Calculated properties

compound & space group & theory & remark & ΔE$_{mix}$ vs. P42/mnm Li$_2$O and P42/mnm Ag$_2$O [meV/atom] \\
\hline
LiAgO & Cmmm, No. 65 & LDA & doubtful: the cell and its end members may not have kept one structure & -44.63 \\